First-principles data

Formula  Symmetry  Theory  Result
Sc₃InGa₄O₁₂  C2/m, #12  MACE-MPA-0 (machine-learned potential)  VRH shear modulus G 76.31 GPa; Hill-averaged Young's modulus 198.7 GPa; ω_max(Γ) of the simulation cell 637.8 1/cm; alloy formation enthalpy from the P63/mmc parent compounds InGaO₃ and ScGaO₃ 7.236 meV atom⁻¹; ν_H 0.302; longitudinal wave velocity of the polycrystalline aggregate 7.195 km s⁻¹
Rb2Ag2CdHgSe4  C222  PET-MAD-S 1.6 (machine-learned potential)  VRH shear modulus G 10.35 GPa; Hill-averaged Young's modulus 27.35 GPa; ω_max(Γ) of the simulation cell 162.7 1/cm; alloy formation enthalpy from the I4̄m2 parent compounds RbAgHgSe₂ and RbAgCdSe₂ 0.927 meV atom⁻¹; ν_H 0.321; longitudinal wave velocity of the polycrystalline aggregate 2.540 km s⁻¹